First-principles data

Within r²SCAN, Ni₆SiAs (space group P4/mmm) is found to have a DOS(EF) of 0.47 per eV per atom.

EuRh3B2 (space group P6/mmm) was studied in r²SCAN+U, where its magnetic ordering (Curie) temperature equals 105 K, its mean-field critical temperature equals 148 K, its paramagnetic Curie–Weiss temperature equals 148 K and its magnon band width equals 17 meV. When EuRh3B2 (phase not stated) is measured, the Curie temperature is 46 K and the Curie-Weiss temperature is -40 K.

Within r²SCAN+rVV10, Ba2InTeSe5 (space group Cmc21) is found to have an average Bader volume of Ba of 27.3 Å3, an average Bader volume of In of 20.4 Å3, an average Bader volume of Te of 26.3 Å3 and an average Bader volume of Se of 34.5 Å3.

TiIrAl (space group P6̄2m) was studied in r²SCAN, where its absorptive part of the interband relative permittivity at 3 eV equals 16 and its absorptive part of the interband relative permittivity at 5 eV equals 12.